First-principles data

According to HISS, S on C's site in C (Fd-3m) (net spin 0 μB at charge 0 and 1 μB at charge -1) (remark: such values missed their lab check) has an emission width at 0 K (hole capture at charge -1) of 0.39 eV.
At the hybrid DFT (HSE06) level, the Si_i–Sb_Si complex in diamond cubic silicon (Fd-3m) (total magnetic moment 0 μB for q = +1 and 1 μB for q = 0, metastable configuration at q = +1) (remark: it has rearranged away from the named sites; such values missed their lab check) shows an emission width at 0 K (electron capture at charge +1) of 0.06 eV and an emission width at 0 K (hole capture at charge 0) of 0.05 eV.
At the HISS level, C_O in A-lanthanum oxide (total magnetic moment 1 μB for q = +3 and 2 μB for q = +2, metastable configuration at q = +2) (remark: one charge is never the lowest (negative U); a lower electronic state was found; the host also self-traps holes; such values missed their lab check) shows an emission width at 0 K (hole capture at charge +2) of 0.44 eV.